Computed values

LaLuAl2O6 in I-42m / LDA / calculated smallest valence-to-conduction band gap at the same k-point 3.730 eV
In2GaN3 in P3m1 / HSEsol / calculated smallest valence-to-conduction band gap at the same k-point 0.901 eV
Ba2SeS in P4/mmm / B3PW91 / calculated smallest valence-to-conduction band gap at the same k-point 3.331 eV
Mg4H2O5 in P-3m1, +1.5% strain applied along the [1-100] axis / GW (G0W0 from PBE) / calculated smallest valence-to-conduction band gap at the same k-point 6.834 eV
ordered Sc0.25Al0.75N in P3m1 / GW (G0W0 from PBE) / calculated smallest valence-to-conduction band gap at the same k-point 4.430 eV
ordered W0.75Mo0.25O3 in Pmm2, -3% biaxial strain parallel to (001) / PBE / calculated smallest valence-to-conduction band gap at the same k-point 0.299 eV
GaTaAs2Br2 in Pm, at 0.5 GPa / LDA / calculated smallest valence-to-conduction band gap at the same k-point 0.740 eV
ordered Ga0.25Al0.75P in Cm / PBEsol / calculated smallest valence-to-conduction band gap at the same k-point 1.775 eV